Formula & System & Theory & Remark & Result \\
\hline
TiN(111) with a complete O monolayer at the would-be N positions and 1/3 ML of H bound to O & C atom (bonded to 3 H and Al; one of 3 alike) of intact adsorbed AlMe3, coverage = 1.08/nm2 & r2SCAN ΔSCF on r2SCAN+rVV10 geometries & not checked against measurements; an idealized termination & initial-state part of the C 1s shift (relative to C bonded to 3 H and Al in gaseous AlMe3, after adding the adsorbate-free surface's work function) -0.93 eV \\
clean Cu(111) surface & C atom (bonded to 2 H, O and C) of intact adsorbed EtOH, coverage = 1.14/nm2 & r2SCAN ΔSCF on r2SCAN+rVV10 geometries & not checked against measurements & initial-state part of the C 1s shift (relative to C bonded to 2 H, O and C in gaseous EtOH, after adding the adsorbate-free surface's work function) 1.40 eV \\
O(2×2)/Ru(0001) surface with hcp-site O at 1/4 ML coverage & C atom (bonded to H, C and N; C-C 1.36 Å, C-N 1.37 Å) of intact adsorbed imidazole, coverage = 0.99/nm2 & r2SCAN ΔSCF on r2SCAN+rVV10 geometries & not checked against measurements & initial-state part of the C 1s shift (relative to C bonded to H, C and N in gaseous imidazole, 1.37 and 1.37 Å from its heavy neighbours, after adding the adsorbate-free surface's work function) 1.85 eV \\
α-cristobalite SiO2(101) with 4.9 single silanols per nm² & C atom (in C3H7O2Si; bonded to H and 2 O) of the adsorbed product of the step O-SiMe2(NMe2)* + HCOOH → O-SiMe2(O2CH)* + HNMe2 (earlier: SiMe2(NMe2)2 binds at O-H and loses NMe2 as HNMe2), coverage 0.61 per nm² & r2SCAN ΔSCF on r2SCAN+rVV10 geometries & not checked against measurements; the product may have lower forms & initial-state part of the C 1s shift (relative to C bonded to H and 2 O in gaseous HCOOH) 1.21 eV \\